Simulation summary

Formula	Symmetry	System	Functional	Remark	Result	experimental value
rhombohedral Cd₃Mg₂S₂Se₃	R3m, #160	-	DFT (PBEsol)	without LO-TO splitting	highest optical phonon frequency at Γ 354 1/cm	-
rhombohedral FeLaO₃	-	-3% uniaxial deformation along [0001], cell otherwise fixed	PBEsol+SOC	-	total magnetic moment per atom 0.66 μB per atom	unstrained FeLaO3 (orthorhombic perovskite, Pnma): saturation moment per atom 0.0088 μB (single crystal, in a saturating field, weak ferromagnetic moment of canted antiferromagnet, bulk)
rhombohedral ClKSSr	R3m, #160	-	RS-DDH	-	theoretical band gap 5.31 eV	-
monoclinic AlGaIn₂SeTe₃	Cm, #8	-	r2SCAN meta-GGA	-	electron effective mass 0.31 mₑ	-
rhombohedral N₃WY	R3c, #161	uniaxial [112̄0] strain of -3%	rev-vdW-DF2	-	strain energy Es 7.610 meV/atom; uniaxial normal stress (compression negative) -6.800 GPa	-
rhombohedral Li₂NaO₃	R32, #155	-	DFT (PBEsol)	-	direction-averaged hole mass mh (harmonic mean) 2.274 mₑ; ω_max(Γ) of the simulation cell 794.9 1/cm	-
triclinic Ag₂Br₂HgI₂	P1, #1	-	DFT (PBEsol)	-	frequency of the lowest Γ-point optical mode (negative values denote imaginary frequencies) 25.26 1/cm	-
rhombohedral Te	R3̄, #148	at 1 GPa	DFT-LDA	-	frequency of the lowest Γ-point optical mode (negative values denote imaginary frequencies) 66.45 1/cm	-
cubic H₆NaOsY	F4̄3m, #216	-	r2SCAN meta-GGA	-	mean atomic volume 9.6 Å³ per atom	-
tetragonal AuGe₂Zr	P4/mmm, #123	-	DFT-LDA	-	electronic DOS in a window of about ±0.2 eV centered on the Fermi energy 0.393 states/eV per atom	-
TlSnI3	R-3	-	rVV10	doubtful	unit cell dimension c 23.16 Å	-
TaRh2	Cmmm	-1.6% biaxial strain in the (001) plane	DFT (PBEsol)	-	electronic DOS in a window of about ±0.2 eV centered on the Fermi energy 0.515 states/eV per atom; strain energy Es 10.03 meV/atom; half-trace of the in-plane stress tensor (compression negative) -7.040 GPa	-